First-principles data

At the DFT-PBE level, a 2D slab of HfSeTe shows an electronic density of states near the Fermi level (within about 0.2 eV) of 0.172 states/eV per atom.
At the optB88-vdW level, NbMoSe3Te (space group P3m1) (+2% biaxial strain in the (0001) plane) shows an electronic density of states near the Fermi level (within about 0.2 eV) of 0.566 states/eV per atom, an energy difference ΔE with respect to the unstrained lattice of 9.503 meV/atom and an average of the two in-plane principal stresses (tension taken as positive) of 3.296 GPa.
At the DFT-PBE level, L12 MnNi3 (space group Pm-3m) (+1% uniaxial strain along [111]) shows an electronic density of states near the Fermi level (within about 0.2 eV) of 1.003 states/eV per atom, a spin polarisation of the electronic states near the Fermi level of -0.48 %, a maximum site-projected spin moment of 3.257 μ_B, an energy difference ΔE with respect to the unstrained lattice of 1.102 meV/atom and a tension-positive uniaxial stress of 3.047 GPa. Experimentally, unstrained MnNi3 (Pm-3m) has an ordered moment of 3.18 μB (for Mn, ordered alloy, average Mn moment).
According to revTPSS, MoReS4 (space group R3m) (at 1.5 GPa) has an electronic density of states near the Fermi level (within about 0.2 eV) of 0.661 states/eV per atom.
According to DFT-PBE, Mn2FePtZn4 (space group Pmmm, no. 47) (+2% [100] uniaxial strain) has an electronic density of states near the Fermi level (within about 0.2 eV) of 0.589 states/eV per atom, a spin polarisation of the electronic states near the Fermi level of -50.87 % and a maximum site-projected spin moment of 3.125 μ_B.
According to DFT-PBE, Fe5Co4Ni (space group Cmmm) has an electronic density of states near the Fermi level (within about 0.2 eV) of 0.941 states/eV per atom, a spin polarisation of the electronic states near the Fermi level of -69.43 % and a maximum site-projected spin moment of 2.755 μ_B.
At the DFT-PBEsol level, Ag2PdAl (space group F-43m, no. 216) (remark: doubtful) shows an electronic density of states near the Fermi level (within about 0.2 eV) of 0.316 states/eV per atom, a mean magnitude of the group velocity on the Fermi surface of 11.53 10⁵ m/s, a polarization-averaged intraband plasma energy of 8.584 eV and a ρ0λ averaged over transport directions of 7.858 10⁻¹⁶ Ω m².
According to vdW-DF-C09, AuAg7InSb (space group Pm, no. 6) (remark: doubtful) has an electronic density of states near the Fermi level (within about 0.2 eV) of 0.292 states/eV per atom.
According to DFT-PBEsol, Ru2CoNi (space group Fm-3m, no. 225) (at a pressure of 6 GPa) has an electronic density of states near the Fermi level (within about 0.2 eV) of 1.408 states/eV per atom, a mean magnitude of the group velocity on the Fermi surface of 2.972 10⁵ m/s, a spin polarisation of the electronic states near the Fermi level of -43.42 % and a maximum site-projected spin moment of 1.414 μ_B.
According to r²SCAN+rVV10, Sn4SiC3 (space group Pmm2, no. 25) (at a pressure of 0.5 GPa) has an electronic density of states near the Fermi level (within about 0.2 eV) of 0.339 states/eV per atom.
At the DFT (r2SCAN) level, IrCoAl2 (space group Fm-3m, no. 225) shows an electronic density of states near the Fermi level (within about 0.2 eV) of 0.409 states/eV per atom and a mean magnitude of the group velocity on the Fermi surface of 3.357 10⁵ m/s.
According to LAK, Si2CGe (space group P3m1, no. 156) (-1.2% [0001] uniaxial strain) has an electronic density of states near the Fermi level (within about 0.2 eV) of 0.116 states/eV per atom, an energy difference ΔE with respect to the unstrained lattice of 2.271 meV/atom and a tension-positive uniaxial stress of -3.946 GPa.
According to PBE+D3(BJ), CdGeAs4P2 (space group P-6m2, no. 187) (at a pressure of 6 GPa) has an electronic density of states near the Fermi level (within about 0.2 eV) of 0.294 states/eV per atom.
According to DFT-PBE, TaNbN2 (space group C2/m, no. 12) (at a pressure of 1.5 GPa) has an electronic density of states near the Fermi level (within about 0.2 eV) of 0.362 states/eV per atom.
At the DFT (LDA) level, SrLaCuO4 (space group I4mm, no. 107) shows an electronic density of states near the Fermi level (within about 0.2 eV) of 0.246 states/eV per atom.
At the DFT-PBE level, TiNbSi4 (space group F222, no. 22) (under uniaxial strain of +1.6% in the [100] direction, other dimensions fixed) shows an electronic density of states near the Fermi level (within about 0.2 eV) of 0.260 states/eV per atom, an energy difference ΔE with respect to the unstrained lattice of 4.051 meV/atom and a tension-positive uniaxial stress of 5.411 GPa.